compound, symmetry, case, method, result
In2AlGaP2Sb2, Cm, under biaxial strain of -1.6% in the (010) plane, PET-MAD-S 1.6 (machine-learned potential), lowest zone-center optical phonon frequency (negative if imaginary) 43.64 1/cm
Sr2Zn3Ge, R-3m, -, PBEsol, "lowest zone-center optical phonon frequency (negative if imaginary) 84.72 1/cm; basal-plane resistivity due to electron-phonon scattering at 300 K 44.33 uOhm cm; ρc (phonon-limited, 300 K) 27.04 uOhm cm; EPC constant λ 0.802; electron MFP at 300 K 3.494 nm"
LaCu2Ga3, P6/mmm, under biaxial strain of +0.8% in the (10-10) plane, r²SCAN, lowest zone-center optical phonon frequency (negative if imaginary) 86.73 1/cm
Co5Ir, C2/m, -, PBEsol, lowest zone-center optical phonon frequency (negative if imaginary) 113.6 1/cm
KMg2Cd2P3, R-3m, -, PET-OMat-S (machine-learned potential), lowest zone-center optical phonon frequency (negative if imaginary) 49.36 1/cm
BaMgAl3, I-4m2, +1% uniaxial strain along [100], PBEsol, lowest zone-center optical phonon frequency (negative if imaginary) 106.1 1/cm
WTa2Ru5, Fmm2, -, PET-OMAD-S (machine-learned potential), lowest zone-center optical phonon frequency (negative if imaginary) 69.81 1/cm
ordered TaW0.5Mo0.5, P4/mmm, -, EAM (force field), lowest zone-center optical phonon frequency (negative if imaginary) 108.4 1/cm